{"formula": "TiPd5Si", "sg": "P4/mmm", "xc": "DFT-r2SCAN", "modulus of rigidity (G) [GPa]": 76.7, "elastic modulus (E) [GPa]": 203, "Poisson's ratio ν": 0.32, "theoretical density [g/cm³]": 9.66, "B [GPa]": 190, "universal anisotropy factor AU": 0.25}
{"formula": "Ti4Mn3Ru", "sg": "Pmmm", "xc": "DFT-r2SCAN", "modulus of rigidity (G) [GPa]": 74.5, "elastic modulus (E) [GPa]": 182, "Poisson's ratio ν": 0.22, "theoretical density [g/cm³]": 6.79, "B [GPa]": 109, "universal anisotropy factor AU": 0.17}
{"formula": "Fe5Sn", "sg": "C2/m", "xc": "DFT-r2SCAN", "modulus of rigidity (G) [GPa]": 75.6, "elastic modulus (E) [GPa]": 195, "Poisson's ratio ν": 0.29, "theoretical density [g/cm³]": 8.40, "B [GPa]": 153, "universal anisotropy factor AU": 1.6}
{"formula": "Sr6N2Te3", "sg": "R-3c", "xc": "r²SCAN+rVV10", "modulus of rigidity (G) [GPa]": 28.9, "elastic modulus (E) [GPa]": 70.9, "Poisson's ratio ν": 0.23, "theoretical density [g/cm³]": 4.87, "B [GPa]": 43.4, "universal anisotropy factor AU": 0.22}
{"formula": "TbNi4As2", "sg": "P4_2/mnm", "xc": "DFT-r2SCAN", "modulus of rigidity (G) [GPa]": 69.9, "elastic modulus (E) [GPa]": 183, "Poisson's ratio ν": 0.31, "theoretical density [g/cm³]": 9.28, "B [GPa]": 160, "universal anisotropy factor AU": 0.21}
{"formula": "La2MgAl", "sg": "Fm-3m", "xc": "DFT-r2SCAN", "modulus of rigidity (G) [GPa]": 26.1, "elastic modulus (E) [GPa]": 64.8, "Poisson's ratio ν": 0.24, "theoretical density [g/cm³]": 4.67, "B [GPa]": 41.8, "universal anisotropy factor AU": 1.9}
{"formula": "K2S2O6", "sg": "P321", "xc": "DFT-r2SCAN", "modulus of rigidity (G) [GPa]": 10.0, "elastic modulus (E) [GPa]": 24.6, "Poisson's ratio ν": 0.23, "theoretical density [g/cm³]": 2.28, "B [GPa]": 15.2, "universal anisotropy factor AU": 0.32, "experiment": "density 2.27 g/cm³ (hexagonal)"}
{"formula": "ScZr5Zn4", "sg": "P4/mmm", "xc": "DFT-r2SCAN", "modulus of rigidity (G) [GPa]": 46.8, "elastic modulus (E) [GPa]": 122, "Poisson's ratio ν": 0.30, "theoretical density [g/cm³]": 6.49, "B [GPa]": 101, "universal anisotropy factor AU": 1.2}
{"formula": "CaCu2O2", "sg": "I4_1/amd", "xc": "DFT-r2SCAN", "modulus of rigidity (G) [GPa]": 30.9, "elastic modulus (E) [GPa]": 83.4, "Poisson's ratio ν": 0.35, "theoretical density [g/cm³]": 5.07, "B [GPa]": 78.4, "universal anisotropy factor AU": 0.97}
{"formula": "NaAlMo2O8", "sg": "C2/c", "xc": "DFT-r2SCAN", "modulus of rigidity (G) [GPa]": 23.6, "elastic modulus (E) [GPa]": 60.3, "Poisson's ratio ν": 0.27, "theoretical density [g/cm³]": 3.66, "B [GPa]": 38.3, "universal anisotropy factor AU": 2.0, "experiment": "density 3.638 g/cm³ (monoclinic, theoretical density from crystal structure)"}
{"formula": "Ag3RhF6", "sg": "C2/m", "xc": "DFT-r2SCAN", "modulus of rigidity (G) [GPa]": 11.4, "elastic modulus (E) [GPa]": 32.4, "Poisson's ratio ν": 0.42, "theoretical density [g/cm³]": 6.51, "B [GPa]": 52.2, "universal anisotropy factor AU": 4.4}
{"formula": "SrNi2Ir3", "sg": "P6/mmm", "xc": "DFT-r2SCAN", "modulus of rigidity (G) [GPa]": 86.5, "elastic modulus (E) [GPa]": 226, "Poisson's ratio ν": 0.31, "theoretical density [g/cm³]": 13.4, "B [GPa]": 195, "universal anisotropy factor AU": 0.06}